Simulation summary

- loss of one Cl atom from adsorbed BCl2 to the Mo(110) surface, leaving BCl* and Cl*: harmonic transition-state theory on RPBE//rev-vdW-DF2 log10 of the forward rate constant in s⁻¹ (200 °C) 12.3, log10 of the forward rate constant in s⁻¹ (300 °C) 12.4, log10 of the forward rate constant in s⁻¹ (400 °C) 12.4, log10 of the backward rate constant in s⁻¹ (300 °C, per site at unit coverages) 0.9
- loss of one H atom from adsorbed CHCHCH(O)CHCCC to the Ru(10-11) surface, leaving CCHCH(O)CHCCC* and H*: harmonic transition-state theory on rev-vdW-DF2 (remark: this method missed its lab check on barriers) log10 of the forward rate constant in s⁻¹ (200 °C) 11.5, log10 of the forward rate constant in s⁻¹ (300 °C) 11.8, log10 of the forward rate constant in s⁻¹ (400 °C) 12.0, log10 of the backward rate constant in s⁻¹ (300 °C, per site at unit coverages) 4.5
- the reaction Ir(C2H5)(CO)3* → Ir(C2H4)(CO)3* + H* on Ir(111): harmonic transition-state theory on r²SCAN+rVV10//rev-vdW-DF2 (remark: the same calculation in rev-vdW-DF2 missed its lab check on barriers; a ligand is bound by another atom than usual; only an estimate, as no saddle converged; further bonds break past the saddle) log10 of the forward rate constant in s⁻¹ (200 °C) 9.6, log10 of the forward rate constant in s⁻¹ (300 °C) 10.1, log10 of the forward rate constant in s⁻¹ (400 °C) 10.5, log10 of the backward rate constant in s⁻¹ (300 °C, per site at unit coverages) 6.4
- surface reaction MoOCl4* + Si* → MoOCl3* + SiCl* on the Si-terminated Mo3Si(110) surface: harmonic transition-state theory on optB88-vdW//rev-vdW-DF2 (remark: the same calculation in rev-vdW-DF2 missed its lab check on barriers) log10 of the forward rate constant in s⁻¹ (200 °C, per site at unit coverages) 5.7, log10 of the forward rate constant in s⁻¹ (300 °C, per site at unit coverages) 6.9, log10 of the forward rate constant in s⁻¹ (400 °C, per site at unit coverages) 7.8, log10 of the backward rate constant in s⁻¹ (300 °C, per site at unit coverages) 4.1
- surface decomposition of HCN* to CH* + N* on the Si termination of TiSi2(111) in the C54 phase: harmonic transition-state theory on optB88-vdW//rev-vdW-DF2 (remark: the same calculation in rev-vdW-DF2 missed its lab check on barriers) log10 of the forward rate constant in s⁻¹ (200 °C) 2.2, log10 of the forward rate constant in s⁻¹ (300 °C) 4.1, log10 of the forward rate constant in s⁻¹ (400 °C) 5.5, log10 of the backward rate constant in s⁻¹ (300 °C, per site at unit coverages) -3.4, log10 of the reaction probability per collision from the gas (300 °C) 0.0
- loss of one O atom from adsorbed HCOOH to the Rh(211) surface, leaving CHOH* and O*: harmonic transition-state theory on r²SCAN+rVV10//rev-vdW-DF2 (remark: the same calculation in rev-vdW-DF2 missed its lab check on barriers; the slab's lower magnetic state isn't used) log10 of the forward rate constant in s⁻¹ (200 °C) 2.1, log10 of the forward rate constant in s⁻¹ (300 °C) 3.8, log10 of the forward rate constant in s⁻¹ (400 °C) 4.9, log10 of the backward rate constant in s⁻¹ (300 °C, per site at unit coverages) 2.8, log10 of the reaction probability per collision from the gas (300 °C) -2.3